DFT results

- low-density a-InGaZnO4 (ρ = 4.75 g/cm³), Zn atom (bonded to 4 O; 3.56 Å from the defect) at interstitial H (charge -1; as H on metal; nearest metals Ga at 1.7 Å, In at 2.0 Å, In at 2.4 Å, In at 3.2 Å and Ga at 3.4 Å): DFT (r2SCAN) (remark: such values missed their lab check; a learned potential made the glass; usually not the lowest form at this charge) C_Q(⁶⁷Zn) 21.7 MHz, quadrupolar asymmetry parameter ηQ 0.77